Calculated properties

[r²SCAN] K2Nb2MoO9 (P-1, no. 2): formation energy = -2.55 eV per atom
[r²SCAN+U] MgMnTc2O6 (R3, no. 146): formation energy = -2.06 eV per atom
[r²SCAN] V2ReRu (Fm-3m, no. 225): formation energy = -0.36 eV per atom
[r²SCAN+D4] AuTe2I (Pmma): formation energy = -0.12 eV per atom